Simulation summary

When a free-standing (110) film of 8 cation layers cut from monoclinic (P21/c) Hf0.5Zr0.5O2 (Hf and Zr in alternate planes, with 1 × (O replaced by 2 F) on each face per 38 Å² cell) is calculated with r2SCAN on r2SCAN+rVV10 geometries (remark: not checked against measurements), the surface energy γ (mean of both faces, relative to the crystal and free HF and H2O at 0 K) is 0.4 J m-2, the energy with respect to the bulk monoclinic (P21/c) phase and isolated HF and H$_2$O molecules at 0 K is 111.0 meV per cation, the relative energy of the parent bulk polymorph, referenced to bulk monoclinic P21/c is 0.3 meV per cation, the total-energy change per oxygen atom of the bare film replaced by 2 F, with uptake of HF and release of H$_2$O (exothermic if negative) is -2.871 eV and the absolute vacuum-level difference between the two surfaces is 0.05 eV.
When a freestanding (011)-oriented monoclinic ZrO$_2$ (P21/c) thin film with a thickness of 5 cation layers (clean surface) is calculated with r2SCAN+rVV10 (remark: not checked against measurements), the surface energy γ (mean of both faces) is 1.9 J m-2, the energy difference E − E$_m$ (m: bulk monoclinic P21/c phase) is 923.0 meV per cation and the absolute vacuum-level difference between the two surfaces is 0.38 eV.
We ran HSE06 on r2SCAN+rVV10 geometries on an isolated slab with 6 metal-atom layers built from bulk P42/nmc HfO$_2$ in the (110) orientation (Miller indices referred to a 3.6 × 3.6 × 5.2 Å cell, under -3% biaxial strain, clean surfaces) (remark: not checked against measurements; it may have no barrier to the lower form; only metastable) and found that its surface energy γ (mean of both faces, relative to the equally strained crystal) is 1.6 J m-2, its energy relative to the unstrained bulk monoclinic (P21/c) phase is 665.4 meV per cation and its absolute vacuum-level difference between the two surfaces is 0.01 eV.
When the (10-11) surface of VSi2 in P6222 (outer planes as cut: VSi/Si/Si2/Si at depths of 0.0/0.5/1.1/1.7 Å) is calculated with RPBE//rev-vdW-DF2 (remark: not checked against measurements), the surface energy γ (at mid-range chemical potentials) is 2.0 J m-2.